Calculated properties

| formula | symmetry | theory | result |
|---|---|---|---|
| MoN₄Nd₂ | Fddd | r2SCAN | splitting of the top two valence bands 0.00 eV |
| Mg₂Pd₂Y₃ | Cmmm | r2SCAN | mean atoms-in-molecules (AIM) charge on Y 1.32 e; mean atoms-in-molecules (AIM) charge on Mg -0.25 e; mean atoms-in-molecules (AIM) charge on Pd -1.73 e |
| MgNSc₂ | P6₃/mmc | r2SCAN | modulus of elasticity in shear 39.1 GPa; tensile modulus 101 GPa; Poisson's ratio (μ) 0.29; volumetric mass density 2.99 g cm⁻³; bulk modulus 78.4 GPa; universal anisotropy index A^U 3.9 |
| BaGeRh | P2₁/c | r2SCAN | formation energy from the elements -0.75 eV/atom |
| CuNiSbSe₃ | P2₁2₁2₁ | r2SCAN | electron m* (∥ b) 0.43 m0; electron effective mass me* along the a direction 0.44 m0; electron effective mass me* along the c direction 0.75 m0 |
| Mn2FeNbO6 | R3 | r2SCAN+U | me* in the ab plane 23 m0 |
| AgSe₈Ti₄ | R-3m | r2SCAN | log-log slope of magnetic moment versus volume 3.37; bulk modulus 33.1 GPa |
| Pb2ReO5 | P2/c | r2SCAN | nearest-neighbour bond length d(Re–O) 1.80 Å; nearest-neighbour bond length d(Pb–O) 2.25 Å |